First-principles data

Crystal; Space group; System; Functional; Remark; Result
Ba2Pt6SnGe; C2/m; neutral Ge interstitial, 30-atom cell; HSE06; -; density of electronic states g(E) within roughly 0.4 eV on either side of the Fermi level 0.330 states/eV per atom
orthorhombic gadolinium fluoride; -; (010) face, 7.0 Å film; PBEsol; -; net magnetization 1.75 Bohr magnetons per atom
VW2Ge3Si3; I4mm; (110) surface, 6.8 Å film; GAM; doubtful: it includes the strain energy of another functional's geometry; surface energy σ 2.62 J/m^2
tetragonal Co2AuTe4; I41/amd; neutral hydrogen at an interstitial site (H_i), 28-atom cell; EV93; -; density of electronic states g(E) within roughly 0.4 eV on either side of the Fermi level 0.385 states/eV per atom
rhombohedral Pt2Cu3Al2; R3m; (11-20) face, 6.9 Å film; r²SCAN; -; "average nearest-neighbor distance 2.511 Å; separation of the film's two opposite outermost atomic planes 5.924 Å; minimum distance between any two atoms 2.423 Å"
LaAgSb; P63/mmc; Bi substituting for Sb, 1 in 12; GAM; doubtful: it relaxed to a cell whose proportions differ from the given one's by over 8%; substitution energy 0.39 eV
triclinic Sc3Pt7Si4; P-1; niobium dopant on a scandium site (Nb_Sc) (16-fold site), 1 in 6; HSE06; -; substitution energy 2.14 eV
monoclinic Ta3Mo8; C2/m; niobium dopant on a tantalum site (Nb_Ta) (site 2 of 2), 1 in 9; r²SCAN; -; substitution energy 0.18 eV
rhombohedral Nb4W3; R-3m; -; HISS+SOC; -; theoretical bandgap 0.00 eV
tetragonal Fe3ZnAl4; P4/mmm; gallium dopant on a zinc site (Ga_Zn), 1 in 4; PBEsol+DMFT; -; "maximum dynamically screened moment of a d shell in the paramagnetic state 1.237 Bohr magnetons; largest instantaneous d-electron local moment 1.986 Bohr magnetons"
tetragonal Mg3ScNi4; P4/mmm; (110) face, 8.7 Å film; GAM; -; density of electronic states g(E) within roughly 0.2 eV on either side of the Fermi level 0.518 states/eV per atom
Co5InAl4; P4/mmm; (110) surface, 6.0 Å film; BEEF-vdW; doubtful: it includes the strain energy of another functional's geometry; surface energy σ 1.98 J/m^2